Relaxed structures from a DFT study of these cases:
- bulk tetragonal (P42/nmc) Hf0.5Zr0.5O2; ordered alloy, clamped to the polar phase's lattice in its (100) plane, pseudocubic indices, fourfold axis in the plane along the polar phase's long axis
- bulk CsCl-type RuAl; stress-free
- a shorted capacitor of tetragonal (P42/nmc) Hf0.5Zr0.5O2 (100) between RuAl(110) electrodes; 8 cation planes thick, ordered alloy, clamped to the polar phase's lattice, pseudocubic indices, fourfold axis in the plane along the polar phase's long axis, CsCl-type RuAl strained to fit the film, abrupt single-domain model

They can include metastable forms, forms that only their symmetry keeps from distorting, and reference structures, such as a clean host or a free molecule. Many lattices were held, and may come from another functional. Learned potentials proposed many of the starting structures, and made any amorphous part.

A periodic stack of film and electrode (30 Al, 24 Hf, 96 O, 30 Ru and 24 Zr atoms), relaxed in r2SCAN+rVV10 with its third lattice vector free:
204
Lattice="5.2453 0 0 0.0046 15.1053 0 2.1674 -7.3008 30.9283" pbc="T T T"
Hf 0.209 5.052 0.033
Zr 2.632 12.668 -0.001
Zr 2.535 2.511 0.05
Hf 5.054 9.959 0.289
O 3.817 1.133 1.035
O 4.171 3.689 1.065
O 3.595 11.197 1.096
O 3.969 6.202 1.181
O 1.358 8.85 1.16
O 4.142 13.723 1.164
O 1.13 1.326 1.29
O 1.28 6.379 1.284
O 0.99 11.375 1.264
O 1.521 13.919 1.319
O 1.55 3.831 1.396
O 3.966 8.662 1.496
Zr 2.684 0.097 2.449
Hf 5.267 2.584 2.457
Zr 2.735 5.128 2.462
Hf 5.312 7.467 2.499
Zr 2.487 10.075 2.525
Hf 5.253 12.658 2.543
O 4.229 1.297 3.681
O 3.667 3.816 3.714
O 0.9 8.855 3.735
O 4.135 11.387 3.688
O 1.607 1.242 3.791
O 1.575 6.29 3.775
O 4.194 6.362 3.789
O 1.494 11.359 3.808
O 1.009 13.85 3.841
O 3.66 13.91 3.757
O 0.986 3.734 3.859
O 3.486 8.996 3.967
Hf 5.212 0.066 5.026
Zr 2.582 2.577 5.016
Hf 5.123 10.13 5.028
Zr 2.574 12.658 5.017
Hf 5.234 5.053 5.054
Zr 2.572 7.587 5.091
O 4.197 -1.216 6.308
O 1.002 1.311 6.286
O 3.645 1.281 6.251
O 1.556 3.823 6.318
O 4.188 3.798 6.28
O 0.999 6.338 6.295
O 3.65 6.324 6.302
O 1.51 8.849 6.313
O 0.955 11.358 6.334
O 3.604 11.358 6.254
O 1.556 -1.231 6.352
O 4.166 8.859 6.361
Zr 2.61 0.059 7.562
Hf 5.232 2.559 7.568
Zr 2.603 5.079 7.574
Hf 5.225 7.606 7.566
Zr 2.571 10.127 7.556
Hf 5.231 12.653 7.583
O 1.554 1.326 8.794
O 4.194 1.299 8.815
O 1.006 3.831 8.826
O 3.647 3.815 8.815
O 4.189 6.344 8.82
O 1.556 6.356 8.804
O 0.991 8.866 8.836
O 3.632 8.889 8.85
O 4.178 11.398 8.83
O 0.99 -1.217 8.889
O 3.622 -1.191 8.875
O 1.548 11.375 8.871
Hf 5.18 0.043 10.125
Zr 2.586 2.555 10.095
Hf 5.211 5.075 10.075
Zr 2.596 7.614 10.069
Hf 5.212 10.141 10.085
Zr 2.575 12.657 10.133
O 0.987 1.313 11.32
O 3.626 1.299 11.348
O 4.195 3.822 11.325
O 1.018 6.338 11.316
O 3.659 6.354 11.327
O 1.561 8.862 11.342
O 4.186 -1.197 11.435
O 1.544 3.814 11.365
O 4.19 8.883 11.366
O 0.98 11.366 11.404
O 3.637 11.405 11.402
O 1.535 -1.235 11.454
Hf 5.216 2.555 12.642
Zr 2.624 5.073 12.574
Hf 5.233 7.589 12.552
Zr 2.581 10.134 12.621
Hf 5.217 -2.469 12.693
Zr 2.597 0.071 12.672
O 1.559 1.399 13.809
O 3.605 3.757 13.785
O 4.202 6.316 13.815
O 1.559 6.363 13.836
O 1.012 8.875 13.808
O 4.205 1.243 13.85
O 0.98 3.854 13.93
O 3.674 8.881 13.912
O 1.555 11.396 13.903
O 3.565 -1.211 14.004
O 6.191 -1.208 14.025
O 4.176 11.407 13.999
Hf 5.236 5.147 15.144
Zr 2.596 7.596 15.08
Hf 5.237 10.058 15.113
Hf 5.077 0.019 15.229
Zr 2.512 2.65 15.163
Zr 2.523 -2.469 15.281
O 4.112 3.905 16.262
O 3.781 6.472 16.316
O 1.48 8.8 16.294
O 6.256 -3.811 16.383
O 6.259 1.237 16.352
O 3.638 1.424 16.364
O 1.163 6.292 16.405
O 4.127 9 16.532
O 1.392 -1.303 16.633
O 4.008 -1.112 16.597
O 1.447 3.763 16.595
O 3.628 -3.591 16.66
Hf 5.198 -2.539 17.62
Hf 5.084 2.57 17.597
Zr 2.709 5.156 17.641
Hf 5.248 7.564 17.561
Zr 2.491 0.188 17.688
Zr 2.551 10.023 17.681
O 4.33 0.856 18.647
O 4.625 5.925 18.624
O 3.528 3.493 18.658
O 6.256 8.907 18.748
O 1.542 1.77 18.775
O 1.352 -3.506 18.886
Ru 6.488 5.707 19.847
Al 5.574 0.747 20.012
Al 2.254 3.401 19.994
Ru 2.792 8.564 19.975
Ru 6.339 -1.605 20.138
Ru 4.683 -3.767 20.151
Al 3.723 6.224 20.189
Al 3.695 -1.505 20.328
Ru 2.909 0.941 20.306
Al 5.295 8.867 20.284
Al 2.208 -4.037 20.413
Ru 4.909 3.418 20.438
Ru 6.3 2.233 22.058
Ru 2.946 4.769 22.09
Al 1.993 7.278 22.134
Ru 4.693 -0.222 22.226
Ru 4.639 7.385 22.152
Ru 6.374 -5.25 22.283
Al 3.751 -5.249 22.253
Ru 2.939 -2.767 22.344
Al 5.547 -2.722 22.339
Al 2.036 -0.319 22.295
Al 5.571 4.936 22.259
Al 3.668 2.23 22.353
Al 2.03 3.56 24.188
Al 3.787 6.065 24.22
Ru 2.872 1.006 24.349
Al 5.514 1.015 24.289
Ru 4.668 3.55 24.255
Ru 6.407 6.08 24.254
Ru 2.886 8.551 24.267
Al 5.52 8.572 24.341
Al 2.022 -4.047 24.403
Ru 4.666 -3.993 24.354
Al 3.8 -1.475 24.367
Ru 6.418 -1.496 24.376
Al 3.814 -5.301 26.266
Al 3.835 2.331 26.311
Ru 6.438 2.306 26.289
Ru 2.938 4.784 26.292
Al 5.533 4.831 26.346
Al 1.995 7.195 26.303
Al 5.516 -2.664 26.427
Ru 4.615 -0.184 26.401
Ru 4.619 7.307 26.409
Ru 2.889 -2.754 26.469
Al 1.992 -0.272 26.467
Ru 6.427 -5.323 26.563
Ru 2.639 -6.471 28.217
Al 7.173 3.686 28.179
Ru 4.689 -4.144 28.33
Al 5.756 1.06 28.329
Al 3.832 5.916 28.282
Al 3.617 -1.372 28.407
Ru 3.102 1.076 28.423
Al 7.187 -3.86 28.508
Ru 4.69 3.442 28.47
Al 5.274 -6.723 28.58
Ru 6.384 6.12 28.629
Ru 6.284 -1.512 28.707
O 2.917 2.996 29.515
O 3.042 -3.994 29.945
O 2.977 5.921 29.932
O 4.035 -6.645 29.963
O 4.379 -1.649 30.049
O 5.618 1.998 29.969
Zr 4.813 0.221 30.909
Hf 2.323 7.691 30.898
